First-principles data

amorphous 3:2:1 indium-gallium-zinc oxide, O atom (bonded to 2 In and 1 Ga; to 3 In and 1 Ga without the defect; 3.04 Å from the defect) at an O vacancy holding one H (charge -1; as H on metal; the missing O was bonded to 2 In and 1 Ga; nearest metals Ga at 1.7 Å, In at 1.8 Å, In at 2.2 Å, Ga at 3.1 Å and Ga at 3.4 Å) by r2SCAN (remark: not checked against measurements; a learned potential made the glass; it may ionize in a larger cell; metals trap two of the electrons, and in HSE06 such forms are almost never as stable as charge +1; without the cell's charged background, about 0.2 eV higher per unit of positive charge; with the core hole its sign may differ) → initial-state contribution to the O 1s binding energy shift from the average over O atoms in the defect-free film -0.49 eV, change in the atom's initial-state O 1s binding energy on introducing the defect -0.62 eV